an N vacancy with added O near the interface of Al2O3 on GaN(0001), 0.9 Å into the GaN from interface 2, the N face, (000-1), of GaN against Al2O3 | DFT (r2SCAN) (remark: one site in one model; not checked against measurements) | oxygen binding energy (positive when bound, relative to the free atom) for a charge-conserving reaction at q = +1 7.90 eV | oxygen binding energy referenced to the isolated atom (Fermi energy at the center of the GaN bandgap, positive if favorable) 7.90 eV | O binding energy Eb (free-atom reference, positive if bound, EF at the GaN CBM) 7.90 eV